First-principles data

At the vdW-DF2 level, MoW4Ta (Cmm2) shows an enthalpy of formation of -0.04 eV/atom.
According to r²SCAN, Ag2SrO2 (I4_1/amd) (remark: doubtful: two programs disagree under PBEsol) has a lowest ω_opt(Γ) (< 0 if imaginary) of 33.20 1/cm.
According to r²SCAN, AgBa4LiC2O10 (I-42m) has an enthalpy of formation of -2.26 eV/atom.
According to r2SCAN+rVV10, NiMnTiHf (P4mm) has a calculated VBM–CBM gap of 0.00 eV.
According to PBEsol, ZrAg2KCsS4 (P2) has an electron band mass of 0.38 m_0.
At the HSE06 level, Rb2O (P-3m1) shows a calculated VBM–CBM gap of 1.10 eV.
According to PBEsol, PtBaSe6 (P-1) (remark: without LO-TO splitting) has a highest optical phonon frequency at Γ of 240 1/cm.
According to PBEsol, hexagonal magnesium diboride (under +4.5% shear between [1-100] and [11-20]) has a lowest ω_opt(Γ) (< 0 if imaginary) of 323.6 1/cm.
At the r²SCAN level, RhSc4Mg3 (P4/mmm) (remark: doubtful) shows a total magnetic moment per atom of 0.04 Bohr magnetons per atom.
According to r²SCAN, K2Rb2SeS (Pmn2_1) ((010) biaxial strain, ε = -1%) has a maximum first-shell K–neighbour separation r_max of 3.318 Å and a lattice strain perpendicular to the (010) planes of 0.874 %.
According to r²SCAN, Ti2FeLiO6 (R3) (remark: not the ground state; doubtful) has an electron band mass of 3.44 m_0.
According to PBEsol, SrV2O6 (strontium metavanadate) (C2/m) has a lowest ω_opt(Γ) (< 0 if imaginary) of 69.36 1/cm, a relative permittivity εr (electronic contribution, averaged over directions) of 3.627 and an orientationally averaged refractive index in the long-wavelength limit of 1.905.
At the SevenNet-l3i5 (machine-learned potential) level, Hf4C2AsTe (P-6m2) shows a compression modulus of 167 GPa.
According to TASK, CaLi2Na2P2 (R-3m) has a calculated VBM–CBM gap of 2.45 eV.
According to vdW-DF3-opt1, AlGa2BN4 (P3m1) has an average volume per atom of 9.9 Å³/atom.
At the SevenNet-0 (machine-learned potential) level, Tl2ZnSiTe4 (I-42m) shows a compression modulus of 24 GPa.
According to PBEsol, RaAl2H6 (R3m) has an average volume per atom of 16.6 Å³/atom.
According to rVV10, Br3F (Cmc2_1) (4 GPa) (remark: without LO-TO splitting) has a highest optical phonon frequency at Γ of 316 1/cm.
At the GAM level, Al3Ga3P2Sb4 (P3m1) (uniaxially strained by +1.5% along [11-20]) shows a lowest ω_opt(Γ) (< 0 if imaginary) of 32.90 1/cm.
According to HSE06, MoLi2OF5 (Cm) has a calculated VBM–CBM gap of 3.40 eV.
According to r²SCAN, PbGaV4 (P4/mmm) has a lowest ω_opt(Γ) (< 0 if imaginary) of 97.35 1/cm.
According to PET-OMat-S (machine-learned potential), NbTaP2 (Pmm2) ((010) biaxial strain, ε = +1.5%) (remark: without LO-TO splitting) has a highest optical phonon frequency at Γ of 379 1/cm.
At the PBEsol level, Na2RbKS2 (P4mm) shows a compression modulus of 25 GPa.
At the evGW0@r2SCAN level, HgMgSe2 (P2_1/m) shows a calculated VBM–CBM gap of 1.60 eV.